Calculated properties

Formula & Case & Method & Remark & Result \\
\hline
amorphous In-Ga-Zn-O (In:Ga:Zn = 1:4:1) & O atom (bonded to 3 Ga; 2.64 Å from the defect) at interstitial H (charge -1; as H on metal; nearest metals Ga at 1.8 Å, In at 1.9 Å, Ga at 2.2 Å, Ga at 3.2 Å and Ga at 3.3 Å) & LAK on r2SCAN geometries & such values missed their lab check; a learned potential made the glass; usually not the lowest form at this charge; includes a lasting rearrangement of the glass & nuclear quadrupole coupling constant C_Q of ¹⁷O 5.67 MHz \\
amorphous In-Ga-Zn oxide (In:Ga:Zn = 3:2:1) & O atom (bonded to 1 In, 1 Ga and 2 Zn; 2.75 Å from the defect) at interstitial H (charge -1; as H on metal; nearest metals Zn at 1.7 Å, Zn at 1.8 Å, Ga at 3.1 Å, Zn at 3.1 Å and Ga at 3.2 Å) & HSE06 on r2SCAN geometries & such values missed their lab check; a learned potential made the glass; usually not the lowest form at this charge & nuclear quadrupole coupling constant C_Q of ¹⁷O -3.30 MHz \\
non-crystalline In$_2$O$_3$ & O atom (bonded to 4 In at 2.12 to 2.27 Å), defect-free, melt-quenched sample 5 & HSE06 on r2SCAN geometries & such values missed their lab check; a learned potential made the glass & nuclear quadrupole coupling constant C_Q of ¹⁷O -1.48 MHz \\
amorphous oxide of In and Zn in the atomic ratio 5:1 & O atom (bonded to 4 In at 2.13 to 2.26 Å), defect-free, melt-quenched sample 3 & r²SCAN & such values missed their lab check; a learned potential made the glass & nuclear quadrupole coupling constant C_Q of ¹⁷O 2.54 MHz; EFG tensor asymmetry 0.41 \\
amorphous In-Ga-Zn-O (In:Ga:Zn = 2:3:1) & O atom (neighbours Ga at 1.87 Å (which has 4 O), Ga at 1.88 Å (4 O), In at 2.09 Å (4 O); 3.1 Å from the defect) at an O vacancy holding one H (charge +1; as H on metal; the missing O was bonded to 2 In and 2 Ga; nearest metals Ga at 1.9 Å, Ga at 2.4 Å, In at 2.4 Å, In at 2.8 Å and In at 3.4 Å) & r²SCAN & such values missed their lab check; a learned potential made the glass & nuclear quadrupole coupling constant C_Q of ¹⁷O 5.86 MHz; EFG tensor asymmetry 0.25 \\
amorphous In-Ga-Zn oxide (In:Ga:Zn = 2:1:3) & O atom (bonded to 2 In and 1 Ga; 3.91 Å from the defect) at interstitial H (charge -1; as a hydroxyl; nearest metals Zn at 2.3 Å, Zn at 2.4 Å, Zn at 2.5 Å, Zn at 2.6 Å and In at 2.8 Å) & r²SCAN & such values missed their lab check; a learned potential made the glass; metals trap two of the electrons, and in HSE06 such forms are almost never as stable as charge +1; includes a lasting rearrangement of the glass & nuclear quadrupole coupling constant C_Q of ¹⁷O 4.42 MHz; EFG tensor asymmetry 0.59 \\
amorphous oxide of In and Ga in the atomic ratio 1:5 & O atom (bonded to 1 In and 2 Ga; 2.70 Å from the defect) at interstitial H (charge +1; as a hydroxyl; nearest metals Ga at 2.4 Å, Ga at 2.5 Å, Ga at 2.7 Å, Ga at 2.7 Å and In at 3.5 Å) & r²SCAN & such values missed their lab check; a learned potential made the glass; includes a lasting rearrangement of the glass & nuclear quadrupole coupling constant C_Q of ¹⁷O 5.00 MHz; EFG tensor asymmetry 0.40 \\
amorphous oxide of Ga and Zn in the atomic ratio 1:2 & O atom (bonded to 1 Ga and 2 Zn; 3.93 Å from the defect) at an O vacancy holding one H (charge -1; as H on metal; the missing O was bonded to 1 Ga and 3 Zn; nearest metals Ga at 1.8 Å, Zn at 2.1 Å, Zn at 2.2 Å, Zn at 2.8 Å and Zn at 3.2 Å) & HSE06 on r2SCAN geometries & such values missed their lab check; a learned potential made the glass; metals trap two of the electrons, and in HSE06 such forms are almost never as stable as charge +1 & nuclear quadrupole coupling constant C_Q of ¹⁷O 3.97 MHz \\